Computed values

Cu5AuZn2 in Pbam was studied in DFT (r2SCAN), where its volume per atom equals 12.8 Å³ per atom.
Within r2SCAN+rVV10, Y3Se2 in R-3m is found to have a volume per atom of 26.2 Å³ per atom.
K<sub>4</sub>ScNp<sub>3</sub>O<sub>12</sub> in Im-3m, no. 229 was studied in DFT (r2SCAN), where its volume per atom equals 14.9 Å³ per atom.
CaCdI<sub>4</sub> in C2/m, no. 12 was studied in r2SCAN+rVV10, where its volume per atom equals 38.1 Å³ per atom.
Within r2SCAN+rVV10, Cs<sub>2</sub>HgZn<sub>2</sub>Cl<sub>6</sub> in P-1, no. 2 is found to have a volume per atom of 33.5 Å³ per atom.
Within r2SCAN+rVV10, Na3Pm2BiTe6 in C2/m is found to have a volume per atom of 32.4 Å³ per atom.
Within DFT (r2SCAN), BaCa<sub>2</sub>CuF<sub>8</sub> in P-1, no. 2 is found to have a volume per atom of 15.0 Å³ per atom.
Sr3CeS7 in Imm2 was studied in r2SCAN+rVV10, where its volume per atom equals 25.0 Å³ per atom.
Within DFT (r2SCAN), Sr<sub>3</sub>Ir<sub>4</sub>Ge<sub>4</sub> in Immm, no. 71 is found to have a volume per atom of 21.0 Å³ per atom.
Within DFT (r2SCAN), Cs<sub>3</sub>K<sub>2</sub>ScF<sub>9</sub> in P-3m1, no. 164 is found to have a volume per atom of 20.7 Å³ per atom.
SrPd<sub>4</sub>Sn<sub>6</sub> in I-42m, no. 121 was studied in DFT (r2SCAN), where its volume per atom equals 22.9 Å³ per atom.
Within DFT (r2SCAN), Pd<sub>6</sub>PtGa in P4/mmm, no. 123 is found to have a volume per atom of 14.8 Å³ per atom.